Compound; Symmetry; Functional; Result
Cs2NaTlCl4; P2/m; r2SCAN+rVV10; "electron density of states mass 0.70 m_e; effective density of conduction states at 300 K 1.5e+19 per cm³; distance to the next conduction band 0.97 eV; hole mass 1.8 m_e; hole density of states mass 1.8 m_e; effective density of valence states at 300 K 6.2e+19 per cm³"
C₁₃H₁₈BrNO₂; #2; r2SCAN+rVV10; "electron density of states mass 5.5 m_e; effective density of conduction states at 300 K 3.3e+20 per cm³; distance to the next conduction band 0.06 eV; hole mass 14 m_e; hole density of states mass 9.6 m_e; effective density of valence states at 300 K 7.5e+20 per cm³"
NaTl₅Cl₆; #12; r2SCAN+rVV10; "electron density of states mass 0.55 m_e; effective density of conduction states at 300 K 1e+19 per cm³; distance to the next conduction band 0.90 eV; hole mass 0.97 m_e; hole density of states mass 2.0 m_e; effective density of valence states at 300 K 7e+19 per cm³"
Pb2SCl2; P-3m1; r2SCAN+rVV10; "electron density of states mass 0.88 m_e; effective density of conduction states at 300 K 2.1e+19 per cm³; distance to the next conduction band 1.42 eV; hole mass 0.77 m_e; hole density of states mass 0.77 m_e; effective density of valence states at 300 K 1.7e+19 per cm³"
Mg2GeO4; Pnma; DFT (r2SCAN); "electron density of states mass 0.40 m_e; effective density of conduction states at 300 K 6.3e+18 per cm³; distance to the next conduction band 1.38 eV; hole mass 2.4 m_e; hole density of states mass 2.9 m_e; effective density of valence states at 300 K 1.2e+20 per cm³"
Li₃Ca₂RuO₆; #12; DFT (r2SCAN); "electron density of states mass 15 m_e; effective density of conduction states at 300 K 1.5e+21 per cm³; distance to the next conduction band of its spin 0.00 eV; hole mass 6.9 m_e; hole density of states mass 8.3 m_e; effective density of valence states at 300 K 6e+20 per cm³"
lithium lanthanum orthosilicate (LiLaSiO₄); #14; DFT (r2SCAN); "electron density of states mass 0.87 m_e; effective density of conduction states at 300 K 2e+19 per cm³; distance to the next conduction band 0.35 eV; hole mass 3.0 m_e; hole density of states mass 3.6 m_e; effective density of valence states at 300 K 1.7e+20 per cm³"
ZnBeF4; I-4; DFT (r2SCAN); "electron density of states mass 0.72 m_e; effective density of conduction states at 300 K 1.5e+19 per cm³; hole mass 17 m_e; hole density of states mass 26 m_e; effective density of valence states at 300 K 3.3e+21 per cm³; distance to the next valence band 0.06 eV"